Task: estimate the r2SCAN+rVV10 result for titanium-doped tetragonal-phase HfO2 (P42/nmc), doping level 12.5% of cation sites (lattice-matched to the polar phase's (001) plane under 0% biaxial strain, own minimum-energy orientation, cation disorder from a single Hf28Ti4O64 SQS) (remark: not checked against measurements; the tetragonal cell is distorted, and is tetragonal only on average).
Answer: mean optical dielectric constant 4.90

Task: estimate the r²SCAN result for P42/nmc ZrO2 containing 3.12 cation% La, 3.12 cation% Al and compensating vacancies on 1.56% of O sites (fully relaxed, single Zr30LaAlO63 SQS) (remark: not checked against measurements; the tetragonal cell is distorted, and is tetragonal only on average).
Answer: mean optical dielectric constant 4.97